{"formula": "SnAgGd", "sg": "P63mc, #186", "xc": "DFT (r2SCAN)", "sizes of spin moments (with spin-orbit coupling, Gd) [μB]": 7.12}
{"formula": "PuU2K2Te6", "sg": "C2/m, #12", "xc": "r²SCAN+rVV10", "sizes of spin moments (with spin-orbit coupling, U) [μB]": 2.34, "sizes of spin moments (with spin-orbit coupling, Pu) [μB]": 4.77, "net spin moment (with spin-orbit coupling) [μB per formula unit]": 9.65}
{"formula": "ZnCu2Tl3F9", "sg": "P-3m1, #164", "xc": "DFT (r2SCAN)", "sizes of spin moments (with spin-orbit coupling, Cu) [μB]": 0.76, "net spin moment (with spin-orbit coupling) [μB per formula unit]": 1.99}
{"formula": "PuBiO4", "sg": "I41/amd, #141", "xc": "r²SCAN+U", "sizes of spin moments (with spin-orbit coupling, Pu) [μB]": 3.22, "net spin moment (with spin-orbit coupling) [μB per formula unit]": 3.03}
{"formula": "MnPt8Al2", "sg": "C2/m", "xc": "DFT (r2SCAN)", "sizes of spin moments (with spin-orbit coupling, Mn) [μB]": 4.02}
{"formula": "UGeTe", "sg": "I4/mmm, #139", "xc": "DFT (r2SCAN)", "sizes of spin moments (with spin-orbit coupling, U) [μB]": 2.00}
{"formula": "MnNiI4", "sg": "R-3m, #166", "xc": "r²SCAN+U+rVV10", "sizes of spin moments (with spin-orbit coupling, Ni) [μB]": 1.53, "sizes of spin moments (with spin-orbit coupling, Mn) [μB]": 4.60, "sizes of spin moments (with spin-orbit coupling, I) [μB]": 0.11, "net spin moment (with spin-orbit coupling) [μB per formula unit]": 3.01}
{"formula": "UAg2CeO2Te2", "sg": "P4mm, #99", "xc": "DFT (r2SCAN)", "sizes of spin moments (with spin-orbit coupling, Ce) [μB]": 0.98, "sizes of spin moments (with spin-orbit coupling, U) [μB]": 2.16, "net spin moment (with spin-orbit coupling) [μB per formula unit]": 3.86}
{"formula": "UBiBa2Se6", "sg": "P21/c, #14", "xc": "r²SCAN+rVV10", "sizes of spin moments (with spin-orbit coupling, U) [μB]": 1.22}
{"formula": "CmClF2", "sg": "Cmcm, #63", "xc": "DFT (r2SCAN)", "sizes of spin moments (with spin-orbit coupling, Cm) [μB]": 6.32, "net spin moment (with spin-orbit coupling) [μB per formula unit]": 6.84}
{"formula": "Al3Hf2Sc", "sg": "Imma, #74", "xc": "DFT (r2SCAN)", "sizes of spin moments (with spin-orbit coupling, Sc) [μB]": 0.27, "net spin moment (with spin-orbit coupling) [μB per formula unit]": 0.56}
{"formula": "NpInPbBr6", "sg": "P-31c, #163", "xc": "r²SCAN+U", "sizes of spin moments (with spin-orbit coupling, Np) [μB]": 3.65, "net spin moment (with spin-orbit coupling) [μB per formula unit]": 3.88}
{"formula": "HfNpLi2O6", "sg": "P21/c, #14", "xc": "DFT (r2SCAN)", "sizes of spin moments (with spin-orbit coupling, Np) [μB]": 0.94}
{"formula": "TiTlRb2I6", "sg": "P-1, #2", "xc": "r²SCAN+U+rVV10", "sizes of spin moments (with spin-orbit coupling, Ti) [μB]": 0.96}
{"formula": "CsCdPuS3", "sg": "Cmcm", "xc": "r²SCAN+rVV10", "sizes of spin moments (with spin-orbit coupling, Pu) [μB]": 4.60, "net spin moment (with spin-orbit coupling) [μB per formula unit]": 4.86}
{"formula": "PuSc2Rb3Se6", "sg": "C2/m, #12", "xc": "r²SCAN+rVV10", "sizes of spin moments (with spin-orbit coupling, Pu) [μB]": 4.62, "net spin moment (with spin-orbit coupling) [μB per formula unit]": 4.86}
{"formula": "Ga2AuRh4Cr", "sg": "P4/mmm, #123", "xc": "DFT (r2SCAN)", "sizes of spin moments (with spin-orbit coupling, Cr) [μB]": 2.46}
{"formula": "PtNi", "sg": "P-6m2, #187", "xc": "DFT (r2SCAN)", "sizes of spin moments (with spin-orbit coupling, Ni) [μB]": 0.93, "sizes of spin moments (with spin-orbit coupling, Pt) [μB]": 0.30, "net spin moment (with spin-orbit coupling) [μB per formula unit]": 1.15}
{"formula": "FeHfSi", "sg": "P-62m, #189", "xc": "DFT (r2SCAN)", "sizes of spin moments (with spin-orbit coupling, Fe) [μB]": 2.05}
{"formula": "WRb2SCl5", "sg": "I4mm, #107", "xc": "r²SCAN+U+rVV10", "sizes of spin moments (with spin-orbit coupling, W) [μB]": 0.64}
{"formula": "RbScPuBr6", "sg": "P-31c", "xc": "r²SCAN+rVV10", "sizes of spin moments (with spin-orbit coupling, Sc) [μB]": 0.34, "sizes of spin moments (with spin-orbit coupling, Pu) [μB]": 5.03, "net spin moment (with spin-orbit coupling) [μB per formula unit]": 5.86}
{"formula": "PuNp4S10", "sg": "I4/m, #87", "xc": "DFT (r2SCAN)", "sizes of spin moments (with spin-orbit coupling, Np) [μB]": 2.80, "sizes of spin moments (with spin-orbit coupling, Pu) [μB]": 3.96, "net spin moment (with spin-orbit coupling) [μB per formula unit]": 15.35}
{"formula": "HgGdSbO", "sg": "P4/nmm, #129", "xc": "DFT (r2SCAN)", "sizes of spin moments (with spin-orbit coupling, Gd) [μB]": 6.85}
{"formula": "AlGa2Pt2NiTi3", "sg": "Amm2, #38", "xc": "DFT (r2SCAN)", "sizes of spin moments (with spin-orbit coupling, Ti) [μB]": 0.41}